Calculated properties

When BiOsO4 [C2/c] is calculated with r²SCAN linear response, the magnon band width W_mag (linear-response method) is 146 meV, the Curie-Weiss temperature from linear response is -552 K, the magnon velocity from linear response is 63.9 km s⁻¹ and the mean-field Néel temperature T_N from linear-response theory is 589 K. When NaLaCu2O4 [I4/mmm] is calculated with r²SCAN linear response (remark: above the gap, and may be far too high), the magnon band width W_mag (linear-response method) is 568 meV.